Calculated properties

formula & symmetry & case & method & remark & spin-up minus spin-down electron count in the atom's Voronoi cell [electrons] \\
\hline
diamond cubic Si & Fd-3m & Au on Si's site next to interstitial H, charge 0, spin 1, about Cs symmetry, nucleus: Si with 4 Si at 2.35 to 2.36 Å, 3.77 Å from the atom with the most spin, mean of 2 alike & DD-PBE0 on HSE06 geometries & the ground state is unsure & 0.039 \\